Simulation summary

| formula | space group | system | method | remark | result |
|---|---|---|---|---|---|
| CsInBr3 | R-3, rhombohedral | Cd atom occupying an In lattice site (site 1 of 2), 1-in-6 replacement | DFT-PBEsol | - | computed E_LUMO − E_HOMO 0.000 eV |
| TlGeSbBr6 | P312, trigonal | neutral Br vacancy, cell size N_atoms = 27 | r²SCANh | - | computed E_LUMO − E_HOMO 1.490 eV; total magnetic moment per cell 1 Bohr magnetons; maximum local spin moment 0.516 Bohr magnetons |
| GeSi8C | Cm | Sn substituting for Si (site 5 of 8), 2.08% Sn | r²SCAN+rVV10 | doubtful: the cell isn't fully relaxed | computed E_LUMO − E_HOMO 0.000 eV |
| Li2TlAlSe4 | I-4, tetragonal | neutral Se antisite on the Li site (site 1 of 2), cell size N_atoms = 40 | DFT-HSE06 | - | computed E_LUMO − E_HOMO 0.000 eV |
| InGa6As6Sb | Cm, monoclinic | neutral Ga vacancy (site 3 of 6), cell size N_atoms = 42 | r²SCAN+rVV10 | - | computed E_LUMO − E_HOMO 0.000 eV |
| Sr2IrNiO6 | I4/m | - | DFT-r2SCAN | doubtful | computed E_LUMO − E_HOMO 0.418 eV |
| ZrSnS2Te2 | Cm | neutral Zr interstitial, 24-atom cell | DFT (LDA) | - | computed E_LUMO − E_HOMO 0.000 eV |
| Ba2BiTaO6 | R-3, rhombohedral | Ir atom occupying a Ta lattice site, 1-in-4 replacement | DFT-HSE06 | - | computed E_LUMO − E_HOMO 1.299 eV; total magnetic moment per cell 2 Bohr magnetons; maximum local spin moment 1.088 Bohr magnetons |